Computed values

formula & system & method & remark & principal value of the isotropic elastic dipole tensor, P, for q = +2 and E$_F$ = E$_{VBM}$ (positive = expansive) [eV] \\
\hline
c-boron arsenide & substitutional Sb impurity at the B site, most stable configuration of each charge state & DD-r2SCAN & not checked against measurements & 23.2 \\